Simulation summary

| Crystal | System | Functional | Remark | Result |
|---|---|---|---|---|
| amorphous SiO2 with 4.1 F per nm² | etch step (*O)SiF3 + CF3(g) → *O• + SiF3(CF3)(g) (CF3• breaking the last Si-O back bond, from the Si side; once the site has reacted with 2 HF), at a site where one Si atom starts bonded to F at 1.56, F at 1.57, F at 1.57, O at 1.60 Å, 1.45 nm² cell | r²SCAN+rVV10 | one patch of a glass that a learned potential made; one site of one small amorphous model; other bonds change too; the surface is metastable, as it has a lower form | zero-point correction to the reaction energy (from the separated reactants to the separated products) 0.02 eV |
| otherwise H-terminated Si(001)-(2×1) | reaction SnH3* + H* → SnH2* + H2(g) (elimination from an adsorbed fragment; the group's H leaves with the other site's H) at the two atoms of one dimer (Si-SnH3 and Si-H), calculated in a cell of 2.36 square nanometers | r²SCAN+rVV10 | the path's product lies well above the lowest | zero-point correction to the reaction energy (to the separated products) -0.15 eV |
| hydroxylated α-Al₂O₃(0001) with 15.3 bridging OH/nm² | reaction O-AlEt2* + OH → O-AlEt(OH)* + Et (ligand's substitution by a radical; following O-H* + AlEt3 → O-AlEt2* + C2H6; the grafted Al is bonded to one O and one OH of the surface), cell cross-section 1.37 nm² parallel to the surface | r²SCAN+rVV10 | - | zero-point correction to the reaction energy (from the separated reactants to the separated products) -0.01 eV |